Ni$_2$PtMo [Pmm2] by HSE06 -> near-Fermi-level density of states (DOS, window half-width ≈ 0.2 eV) 0.768 states/eV per atom, ⟨v$_F$⟩ 3.477 10⁵ m/s
Al$_2$Ga$_2$InP$_5$ [R3m] by r²SCAN -> directional harmonic mean hole mass ⟨1/m$_h$*⟩⁻¹ 0.337 mₑ
WTa$_2$Si$_6$ [C222] by GGA-PBEsol -> Debye temperature derived from elastic moduli 552.1 K
CuAg$_3$ [P4/mmm] by GGA-PBEsol -> heat of formation 0.05 eV atom⁻¹